compound  case  functional  remark  result
gaseous MeSO3H  name: methanesulfonic acid  binary-encounter-Bethe (BEB) theory on Hartree-Fock orbitals with an ωB97M-V threshold  not checked against measurements  electron energy E_max at peak ionization cross section 96 eV
a-InGaZnO (In:Ga:Zn = 2:2:1)  Ga atom (bonded to 4 O; 2.72 Å from the defect) at interstitial H (charge +1; as a hydroxyl; nearest metals Zn at 2.5 Å, Zn at 2.6 Å, Ga at 2.7 Å, In at 2.7 Å and In at 2.9 Å)  HSE06 on r²SCAN geometries  such values missed their lab check; a learned potential made the glass  quadrupole interaction constant C_Q of the ⁷¹Ga nucleus 25.7 MHz
corundum (Al2O3)  C(O), charge +2, C1 symmetry, local vibrational mode: the only one  HSE06 at r²SCAN's lattice  its lab check passed, but had no case like this; may lie within the host's longitudinal optical band  harmonic frequency ω 942 1/cm
CdCl2-type NiI2  -  r²SCAN+rVV10//rev-vdW-DF2  not checked against measurements; open d shells are described poorly without a U  formation energy per atom (from solid Ni and I₂ gas) -0.62 eV atom⁻¹
trimethylsilylated α-cristobalite SiO2(101) (2.4 OSiMe3/nm², 2.4 OH/nm²)  surface C atom (bonded to 3 H, and to Cl of the adsorbate; 0.4 Å below the adsorbate-free surface's top heavy atom) beside reacted ClF3 (split into CH3Cl (with CH3 from the slab, with no bond to the surface), CH3F (with CH3 from the slab, with no bond to the surface) and 2 × F (on Si)), adsorbed at an areal density of 0.61/nm²  HSE06 ΔSCF on r²SCAN+rVV10 geometries  its lab check passed, but had no case like this; one of several forms of this termination; other products may be lower  EB(C 1s) (adsorbate-free surface E_vac = 0, calibrated to one experimental line) 290.91 eV
Ca/Hf co-substituted wurtzite Al0.75Sc0.25N with cation-site fractions of 4.17% Ca and 4.17% Hf  stress-free, Al32Sc12Hf2Ca2N48 SQS supercell, one configuration  PBEsol  the same calculation in r2SCAN+rVV10 missed its lab check  ion-clamped dielectric constant perpendicular to c 5.41; εzz^∞ (z ∥ c) 5.70
CH2C adsorbed on Pt(111)  -  rev-vdW-DF2  -  nearest-neighbour C_ads–Pt_surf distance 1.98 Å; d_C–C of the adsorbed species 1.41 Å; C–H bond length in the adsorbate 1.09 Å
2H-WS2 (P63/mmc) with a substitutional As_S density of 3.7×10²⁰ cm⁻³ (1% of the S sublattice)  periodically doped bulk layered solid, neutral dopants, cell held at the pristine r2SCAN+rVV10 size and shape, no spin-orbit interaction  TASK on r²SCAN+rVV10 geometries  the same calculation in HSE06 missed its lab check  optical (conductivity) effective mass of holes 0.699 m_0; intraband plasma frequency 0.852 eV
Ir_Mo point defect in suspended monolayer 2H-MoS2  -  r²SCAN+rVV10  not checked against measurements  ΔEf(q = 0) with μ_Ir from fcc Ir and μ_Mo from bcc Mo 4.37 eV
gas-phase electron-impact dissociative ionization TiF3(NH3) + e⁻ → F⁺ + TiF2(NH3) + 2e⁻  -  r²SCAN-D4//ωB97X-D3(BJ)  not checked against measurements  thermochemical reaction threshold ΔE(0 K) 23.66 eV
CNC(CH2)NC* → CH2CNC* + CN* on CH/Ru(0001) (CH precoverage = 7.9 nm⁻²)  1.02 nm² surface supercell  RPBE//rev-vdW-DF2  not checked against measurements; the layer rearranges into a lower form than its reference; the layer has a lower arrangement that the search missed  reaction energy at infinite separation of the adsorbed species 0.06 eV
(0001) surface of GaN with three quarters of the outermost gallium atoms bonded to OH and the remainder to H2O  band of the torsion of OH bonded to Ga (the 2nd highest in wavenumber of 4 such; 2 modes per cell), 1.0 nm² supercell  r²SCAN+rVV10  the slab has an unscreened polarization field  intensity-weighted harmonic frequency ΣI_iω_i/ΣI_i 524 1/cm; harmonic frequency with H replaced by D 392 1/cm